DFT results

Compound  Symmetry  Method  Bulk modulus B [GPa]  experiment
GeSiTe3  P1  r2SCAN+rVV10  13  -
SrMnSbF  P4/nmm  r2SCAN+rVV10  52  -
full-Heusler MnRh₂Sn  -  r2SCAN meta-GGA  187  -
CuAu-ordered AsGa₂P  P4̄m2, tetragonal  r2SCAN meta-GGA  80  -
Ca₂₃Ge₄O₃₂Te  Amm2, orthorhombic  r2SCAN meta-GGA  112  -
MnNi4  Cmmm  r2SCAN meta-GGA  195  -
BiLa₂  I4/mmm, tetragonal  r2SCAN meta-GGA  49  -
Au₂CsNa₆  P4/mmm, tetragonal  r2SCAN+rVV10  13  -
Cd₂SiO₄ (cadmium orthosilicate)  Pnma, orthorhombic  r2SCAN meta-GGA  71  Cd2SiO4 (thenardite structure, Fddd): bulk modulus 119.5 GPa (high-pressure structure refinement)
Bi₂OY₂  C2/m, monoclinic  r2SCAN+rVV10  57  -
AsHfSe  Immm, orthorhombic  r2SCAN+rVV10  110  -
Au₂CdIn₂  P6₃/mmc, hexagonal  r2SCAN meta-GGA  76  -
C₂CsN₅  C2/c, monoclinic  r2SCAN meta-GGA  15  -
TiCu4  I4/m  r2SCAN meta-GGA  160  -
Hf2SiAsTe2  P-4m2  r2SCAN+rVV10  51  -
AgCu₄Nd  F4̄3m, cubic  r2SCAN+rVV10  118  -